Simulation summary

Calculations on U-site Ta (TaU) in tetragonal Li4UO5 in I4/m with DD-RSH-CAM yield a transition level above valence band (+1/-1) of 2.04 eV and a transition level below conduction band (+1/-1) of 3.78 eV.
With r2SCAN with HSE06 band edges, we obtain for Ge-site Al (AlGe) in orthorhombic TiGeO4 in Cmmm (remark: further charges may be stable) a transition level above valence band (0/-1) of 0.31 eV and a transition level below conduction band (0/-1) of 2.58 eV.
Calculations on Nd on Ba's site in Ba3SnTeS4 in Cmcm (site 4c at 0 0.05 0.25) with HSE06 (remark: 4f levels left out) yield a transition level above valence band (+1/-1) of 1.63 eV and a transition level below conduction band (+1/-1) of 1.13 eV.
With r2SCAN with HSE06 band edges, we obtain for O-site C (CO) in two-layer pseudowollastonite (calcium metasilicate) (frac. coords [0.11, 0.31, 0.75], Wyckoff symbol 8f) (remark: further charges may be stable) a transition level above valence band (+1/0) of 3.10 eV, a transition level below conduction band (+1/0) of 3.44 eV, a transition level above valence band (0/-1) of 3.83 eV, a transition level below conduction band (0/-1) of 2.71 eV, a transition level above valence band (-1/-2) of 4.65 eV and a transition level below conduction band (-1/-2) of 1.89 eV.
Calculations on a native Ho interstitial (Ho_i) in fergusonite holmium tantalate in C2/c with HSE06 (remark: 4f levels left out) yield a transition level above valence band (-2/-3) of 5.44 eV and a transition level below conduction band (-2/-3) of 0.28 eV.
With r2SCAN with HSE06 band edges, we obtain for S-site F (FS) in orthorhombic Ca2AgBiS4 in Fmm2 (on the 8c site with fractional coordinates (0, 0.25, 0.47)) a transition level above valence band (+1/0) of 1.31 eV and a transition level below conduction band (+1/0) of 0.00 eV.
With r2SCAN with HSE06 band edges, we obtain for As-site Sn (SnAs) in skutterudite cobalt triarsenide a transition level above valence band (0/-1) of 0.00 eV and a transition level below conduction band (0/-1) of 0.61 eV.
With HSE06, we obtain for As vacancy in MgZn2(AsO4)2 in P21/c a transition level above valence band (-1/-2) of 2.99 eV, a transition level below conduction band (-1/-2) of 1.90 eV, a transition level above valence band (-2/-3) of 3.92 eV, a transition level below conduction band (-2/-3) of 0.97 eV, a transition level above valence band (-3/-5) of 4.55 eV and a transition level below conduction band (-3/-5) of 0.34 eV.
Calculations on interstitial H in BaSi2O5 in C2/c with DD-RSH-CAM yield a transition level above valence band (+1/-1) of 6.40 eV and a transition level below conduction band (+1/-1) of 2.73 eV.
With HSE06, we obtain for Mn on Zn's site in SrZn2(AsO4)2 in P21/c (site 4e at 0.43 0.07 0.72) a transition level above valence band (+2/+1) of 0.42 eV and a transition level below conduction band (+2/+1) of 4.66 eV.
Calculations on an Ag vacancy (VAg) in monoclinic Ag2CdGeTe2Se2 in C2 with HSE06 yield a transition level above valence band (0/-1) of 0.05 eV and a transition level below conduction band (0/-1) of 0.74 eV.
Calculations on In-site Sn (SnIn) in orthorhombic lanthanum indate in Pnma with HSE06 (remark: further charges may be stable) yield a transition level above valence band (+1/0) of 4.29 eV and a transition level below conduction band (+1/0) of 0.01 eV.
Calculations on an O vacancy (VO) in anorthite (CAS2) in P-1 (Wyckoff 2i, at 0.01 0.07 0.33 in direct coordinates) with r2SCAN with HSE06 band edges (remark: further charges may be stable) yield a transition level above valence band (+2/0) of 2.86 eV and a transition level below conduction band (+2/0) of 3.86 eV.
Calculations on B vacancy in Na2B12I12 in P-1 with HSE06 yield a transition level above valence band (+1/0) of 0.71 eV, a transition level below conduction band (+1/0) of 1.99 eV, a transition level above valence band (0/-1) of 1.39 eV and a transition level below conduction band (0/-1) of 1.31 eV.
Calculations on a Zn vacancy (VZn) in orthorhombic BaZnF4 (barium zinc fluoride) in Cmc21 with r2SCAN with HSE06 band edges (remark: further charges may be stable) yield a transition level above valence band (-1/-2) of 2.29 eV and a transition level below conduction band (-1/-2) of 4.85 eV.
With r2SCAN+rVV10 with HSE06 band edges, we obtain for Cd-site Y (YCd) in hexagonal CdSe (cadmium selenide) in P63mc (position 2a, x/a = 0, y/b = 0, z/c = 0) a transition level above valence band (+1/0) of 1.54 eV and a transition level below conduction band (+1/0) of 0.02 eV.
With DD-RSH-CAM, we obtain for Zn-site In (InZn) in tetragonal AgZn2AlS4 in I-42m (remark: further charges may be stable) a transition level above valence band (+1/0) of 3.33 eV, a transition level below conduction band (+1/0) of 0.48 eV, a transition level above valence band (0/-1) of 3.45 eV and a transition level below conduction band (0/-1) of 0.36 eV.
Calculations on a native O interstitial (O_i) in monoclinic BaGa2Ge2O8 in P21/c with r2SCAN with HSE06 band edges yield a transition level above valence band (-1/-2) of 3.45 eV and a transition level below conduction band (-1/-2) of 1.87 eV.
With HSE06, we obtain for Te-site N (NTe) in monoclinic CuCdAlTe3 in Cm (position 2a, x/a = 0.15, y/b = 0, z/c = 0.88) a transition level above valence band (0/-1) of 0.04 eV and a transition level below conduction band (0/-1) of 1.47 eV.
Calculations on Zn-site Ho (Ho_Zn) in brannerite-type zinc metavanadate in C2/m with HSE06 (remark: 4f levels left out) yield a transition level above valence band (+1/0) of 2.53 eV and a transition level below conduction band (+1/0) of 1.29 eV.
With HSE06, we obtain for interstitial Se in MgZnSe2 in I-42d (remark: further charges may be stable) a transition level above valence band (+2/0) of 0.32 eV and a transition level below conduction band (+2/0) of 2.74 eV.
With r2SCAN with HSE06 band edges, we obtain for O-site P (PO) in rhombohedral ordered PbZr0.5Ti0.5O3 in R3m (9b (0.18, 0.82, 0.8)) (remark: further charges may be stable) a transition level above valence band (+3/-1) of 2.30 eV and a transition level below conduction band (+3/-1) of 1.58 eV.
With HSE06, we obtain for Ca on Hf's site next to Sr on Hf's site in monoclinic HfO2 in P21/c (remark: the host may rearrange around Ca_Hf–Sr_Hf(-1); the host may rearrange around Ca_Hf–Sr_Hf(-2)) a transition level above valence band (-1/-2) of 1.06 eV and a transition level below conduction band (-1/-2) of 4.63 eV.
Calculations on Ga-site Si (SiGa) in orthorhombic Sr2GaAlSe5 in Cmc21 with DD-RSH-CAM yield a transition level above valence band (+1/-1) of 2.47 eV and a transition level below conduction band (+1/-1) of 0.18 eV.
With HSE06, we obtain for interstitial Ta in beta-Si3N4 in P63/m a transition level above valence band (+3/+2) of 0.65 eV, a transition level below conduction band (+3/+2) of 5.12 eV, a transition level above valence band (+2/+1) of 3.10 eV, a transition level below conduction band (+2/+1) of 2.67 eV, a transition level above valence band (+1/0) of 3.73 eV and a transition level below conduction band (+1/0) of 2.03 eV.
Calculations on Ga-site Fe (FeGa) in cubic ordered In0.125Ga0.875As in F-43m (at (x, y, z) = (0.0, 0.25, 0.25), Wyckoff 24g) with r2SCAN with HSE06 band edges yield a transition level above valence band (0/-1) of 0.61 eV and a transition level below conduction band (0/-1) of 0.44 eV.
Calculations on Cd-site In (InCd) in wurtz-kesterite Ag2CdSnS4 with DD-RSH-CAM yield a transition level above valence band (+1/0) of 2.05 eV and a transition level below conduction band (+1/0) of 0.02 eV.
Calculations on Si-site W (WSi) in 4H-silicon carbide in P63mc (position 2a, x/a = 0, y/b = 0, z/c = 0) with HSE06 yield a transition level above valence band (+2/+1) of 1.01 eV, a transition level below conduction band (+2/+1) of 2.13 eV, a transition level above valence band (+1/0) of 1.66 eV, a transition level below conduction band (+1/0) of 1.48 eV, a transition level above valence band (0/-1) of 3.13 eV and a transition level below conduction band (0/-1) of 0.01 eV. In the lab, SiC (4H, P63mc) shows a defect level below the conduction band of 1.45 eV (for W, deep donor (+/0), approximate optical photoionization threshold, photo-induced absorption threshold).
With r2SCAN with HSE06 band edges, we obtain for Sr-site Na (NaSr) in celestine (strontium sulfate) a transition level above valence band (0/-1) of 0.14 eV and a transition level below conduction band (0/-1) of 7.95 eV.
With HSE06, we obtain for S-site P (PS) in rhombohedral HfS2 (hafnium disulphide) in R-3m (on the 6c site with fractional coordinates (0, 0, 0.38)) a transition level above valence band (+3/-1) of 0.88 eV and a transition level below conduction band (+3/-1) of 0.94 eV.
Calculations on La on Ba's site in perovskite BaZrS3 in Pnma with HSE06 yield a transition level above valence band (+1/0) of 1.81 eV and a transition level below conduction band (+1/0) of 0.00 eV.
With HSE06, we obtain for Mg-site Mn (MnMg) in orthorhombic ordered MgGe0.5Si0.5N2 in Pmn21 a transition level above valence band (+2/+1) of 0.10 eV, a transition level below conduction band (+2/+1) of 3.87 eV, a transition level above valence band (+1/0) of 0.91 eV and a transition level below conduction band (+1/0) of 3.06 eV.